First-principles data

TlNaTiF6 (#216), on the lattice of KNaTiF6
functional: PBE
mean distance to the nearest neighbour: 2.059 Å
mean distance from the Tl site to its 12 nearest neighbours: 2.978 Å

ordered AlAs0.5Sb0.5 (#160)
functional: PBEsol+D3(BJ)
volume: 26 Å³/atom

Mg2Sb3AsO12 (#35)
functional: PBEsol
hole mass (harmonic mean over directions): 1.713 m_e
shear modulus (Hill average): 101.0 GPa
Young's modulus (Hill average): 254.5 GPa
Poisson's ratio (Hill average): 0.261
longitudinal speed of sound in a polycrystal: 7.345 km/s

W2PtSe2Te4 (P3m1)
functional: rev-vdW-DF2
density: 9.230 g/cm³
mean distance to the nearest neighbour: 2.655 Å
lattice constant a: 3.553 Å
lattice constant c: 20.26 Å
mean distance from the W site to its 6 nearest neighbours: 2.671 Å

LaBiFe2O6 (#146)
functional: r²SCAN+rVV10
density of states at the Fermi level: 0.476 states/eV per atom
spin polarisation near the Fermi level: -100 %
largest spin moment on one atom: 3.864 μB

NiCuAl2 (#123), -0.5% biaxial strain in the (100) plane
functional: PBEsol
lowest optical phonon at the zone centre (negative if imaginary): 153.1 cm⁻¹

TiAs (P63/mmc), +4.5% shear strain between [1-100] and [11-20]
functional: MS2
density of states within about 0.2 eV of the Fermi level: 0.403 states/eV per atom

RbCoZrF7 (#63)
functional: r²SCAN
net magnetic moment: 0.3 μB/atom

GaBPSb (#156), +1.6% biaxial strain in the (10-10) plane, other dimensions held
functional: PET-MAD-S 1.6 (machine-learned potential)
energy relative to the unstrained cell: 6.883 meV/atom
mean in-plane stress, positive in tension: 3.428 GPa

RhIrO4 (Cmmm), at 4 GPa
functional: PET-OMAD-S (machine-learned potential)
remark: without LO-TO splitting
highest zone-center phonon frequency: 763 cm-1

Heusler MnCo2Si (#225)
functional: PBEsol
elastic constant C12: 192.6 GPa
elastic constant C44: 160.1 GPa
largest spin moment on one atom: 2.936 μB
Poisson's ratio (Hill average): 0.289
longitudinal speed of sound in a polycrystal: 7.232 km/s
transverse speed of sound in a polycrystal: 3.941 km/s
observed: ordered moment 3.6 μB (L21, for Mn)

Sb2S2Te (#139), at 8 GPa
functional: PBEsol
remark: without LO-TO splitting
highest zone-center phonon frequency: 334 cm-1